First-principles data

A Hf atom (bonded to 1 H at 1.97 Å, 5 O at 1.98 to 2.36 Å and 1 Si at 2.79 Å; bonded to the added H; 1.3 Å into the amorphous HfO2 from the interface) at an O vacancy with added H (charge -1; 1.6 Å into the amorphous HfO2 from the interface) in a stack of amorphous SiO₂ with an amorphous HfO₂ overlayer was studied in HSE06 hybrid DFT (remark: one small model of the interface; includes a wider rearrangement of the stack; atoms move off their sites), where its hafnium partial atomic charge (IAO scheme, ground state) equals 1.29 e.